Calculated properties

formula  symmetry  system  theory  remark  d(Si–Si) (most elongated Si–Si bond, shear strain γ = 14%) [Å]  d(Si–Si) (most elongated Si–Si bond, shear strain γ = 17.5%) [Å]  d(Si–Si) (most elongated Si–Si bond, shear strain γ = 21%) [Å]  d(Si–Si) (most elongated Si–Si bond, shear strain γ = 24.5%) [Å]  d(Si–Si) (most elongated Si–Si bond, shear strain γ = 28%) [Å]
ZrSi2  Cmcm  C49 structure, axes c < a < b, in shear on (100) along [001], other stresses relaxed  DFT (r2SCAN)  past the first instability in r2SCAN  2.825  2.896  2.972  3.051  3.133